Simulation summary

With PBE0-D3(BJ)//ωB97X-D3(BJ), we obtain for the gas-phase dissociative electron attachment e⁻ + SiCl3(NiPr2) → SiCl2(NiPr2) + Cl⁻ (remark: not checked against measurements) a thermochemical threshold at 0 K of 1.12 eV. Calculations on the gas-phase dissociative electron attachment e⁻ + Mo(EtCp)(CO)(NO) → Mo(EtCp)(NO)⁻ + CO with ωB97M-V//ωB97X-D3(BJ) (remark: not checked against measurements; far from the other functionals; the double hybrid and the other functionals disagree) yield a thermochemical threshold at 0 K of 0.63 eV. Calculations on the gas-phase dissociative electron attachment e⁻ + POCl → PCl + O⁻ with CCSD(T)//ωB97X-D3(BJ) (remark: not checked against measurements) yield a thermochemical threshold at 0 K of 5.10 eV. Calculations on dissociative electron ionization of gaseous GeH2(C2H4) to GeH2⁺ (as an ion–neutral complex), C2H4 and 2 electrons with B2GP-PLYP-D3(BJ)//ωB97X-D3(BJ) (remark: not checked against measurements) yield a thermochemical threshold at 0 K of 9.52 eV.